{"compound": "gas-phase reaction Ru(CO)4(NMe3) → Ru(CO)3(NMe3) + CO", "method": "PBE0-D3(BJ)", "R(Ru-C_LG) in the reactant, LG = leaving group [Å]": 1.933, "total Wiberg-Mayer bond order to the leaving ligand": 0.83, "reciprocal of the compliance constant of the bond that breaks [N/m]": 225, "Σq_Bader over the atoms of the leaving ligand, reactant state [e]": -0.26, "ΔE_elec for dissociation into unrelaxed fragments [kJ mol⁻¹]": 184}
{"compound": "the gas-phase reaction Ru(thd)2(CO)2 → Ru(thd)2(CO) + CO", "system": "thd: 2,2,6,6-tetramethyl-3,5-heptanedionato", "method": "PBE0-D3(BJ)", "R(Ru-C_LG) in the reactant, LG = leaving group [Å]": 1.862, "total Wiberg-Mayer bond order to the leaving ligand": 1.06, "reciprocal of the compliance constant of the bond that breaks [N/m]": 316, "Σq_Bader over the atoms of the leaving ligand, reactant state [e]": -0.12, "ΔE_elec for dissociation into unrelaxed fragments [kJ mol⁻¹]": 228}
{"compound": "the gas-phase reaction RuCp(allyl)(CO) → RuCp(allyl) + CO", "method": "PBE0-D3(BJ)", "R(Ru-C_LG) in the reactant, LG = leaving group [Å]": 1.845, "total Wiberg-Mayer bond order to the leaving ligand": 1.12, "reciprocal of the compliance constant of the bond that breaks [N/m]": 350, "Σq_Bader over the atoms of the leaving ligand, reactant state [e]": -0.23, "ΔE_elec for dissociation into unrelaxed fragments [kJ mol⁻¹]": 269}
{"compound": "gas-phase reaction Ru(EtCp)Et(CO)2 → Ru(EtCp)(CO)2 + Et", "method": "PBE0-D3(BJ)", "R(Ru-C_LG) in the reactant, LG = leaving group [Å]": 2.148, "total Wiberg-Mayer bond order to the leaving ligand": 0.69, "reciprocal of the compliance constant of the bond that breaks [N/m]": 185, "Σq_Bader over the atoms of the leaving ligand, reactant state [e]": -0.20, "ΔE_elec for dissociation into unrelaxed fragments [kJ mol⁻¹]": 265}